DFT results

Compound	Symmetry	Case	Theory	Remark	Minimum swap energy ΔE_swap over pairs of unlike atoms [eV]
Mn3GaN	Pm-3m	-	DFT-r2SCAN	-	2.19
FeB-type manganese monoboride	#62	-	DFT-r2SCAN	another defect is cheaper	7.79
Ag2 Be1 Sn1 Te4	#121	-	r2SCAN+rVV10	-	0.13
Ga1 Mn1 Y1	#62	-	DFT-r2SCAN	-	0.93
Mn3Fe9Co	P1	-	DFT-r2SCAN	-	-0.26
CuAlTe2	I-42d	-	DFT-r2SCAN	-	0.98
As1 In1 Se1 Zn1	#160	-	r2SCAN+rVV10	-	0.24
Cu2CdGeTe2Se2	C2	-	DFT-r2SCAN	-	0.26
hexagonal Mn3Ge	-	-	DFT-r2SCAN	-	1.20
Bi3InS6	R3m	-	r2SCAN+rVV10	-	0.06
Sr1 Te3 Zr1	#62	elements: metals	r2SCAN+rVV10	-	2.70
Mn6Ni16Si7	Fm-3m	-	DFT-r2SCAN	-	1.31
RbPrTe4	P4/nbm	-	DFT-r2SCAN	-	2.46
Hg2 Sc7 Te2	#44	elements: metals	r2SCAN+rVV10	-	0.79
As3 Be2 Ge2 P1	#5	-	r2SCAN+rVV10	-	0.87
MgHf3	Pm-3m	-	DFT-r2SCAN	-	0.27
La1 Ni4 Rh1	#65	-	DFT-r2SCAN	-	0.22
Be1 P4 Si2 Zn1	#82	-	DFT-r2SCAN	-	0.00
LaNi4Pt	Cmmm	-	DFT-r2SCAN	-	0.39
Al4 Au1 Ge2 Sr1	#166	-	DFT-r2SCAN	-	1.89
As2 Rb2 Si1	#72	-	DFT-r2SCAN	-	2.50
A15 niobium-germanium	-	-	DFT-r2SCAN	-	0.58
Ag2MgGeTe4	I-4	elements: metals	DFT-r2SCAN	-	0.18
RbCuMnTe2	I-4m2	-	r2SCAN+rVV10	-	0.31